Calculated properties

crystal & symmetry & method & remark & result \\
\hline
YSiF$_7$ & P2$_1$ & HSE06 & - & calculated direct gap E$_g$^dir 10.20 eV; calculated band-gap energy (incl. SOC) 10.17 eV \\
K4GeO4 & P-1 & HSE06 & - & calculated direct gap E$_g$^dir 4.60 eV; calculated band-gap energy (incl. SOC) 4.54 eV \\
BiAuS2 & Cm & HSE06 & - & calculated direct gap E$_g$^dir 1.72 eV; calculated band-gap energy (incl. SOC) 1.07 eV; calculated direct band gap with SOC 1.20 eV \\
Ag2MgSiTe4 & No. 121 & GW (G0W0 from r²SCAN) & - & calculated direct gap E$_g$^dir 1.64 eV; quasiparticle residue at the top of the valence band 0.77; CBM quasiparticle weight Z 0.78; calculated band-gap energy (incl. SOC) 1.45 eV; calculated direct band gap with SOC 1.45 eV \\
magnesium copper arsenide (MgCuAs) & Pnma & HSE06 & - & calculated direct gap E$_g$^dir 0.54 eV; calculated band-gap energy (incl. SOC) 0.41 eV; calculated direct band gap with SOC 0.52 eV \\
lithium chromium oxide (Li$_2$CrO$_2$) & Immm & HSE06 & - & calculated direct gap E$_g$^dir 3.46 eV \\
barium neodymium iridium oxide (Ba$_3$NdIrO$_6$) & R$\bar{3}$c & HSE06 & 4f levels left out & calculated direct gap E$_g$^dir 3.10 eV; calculated band-gap energy (incl. SOC) 2.91 eV; calculated direct band gap with SOC 2.92 eV \\
strontium palladium scandium oxide (Sr$_2$PdScO$_6$) & P2$_1$/c & HSE06 & - & calculated direct gap E$_g$^dir 0.61 eV \\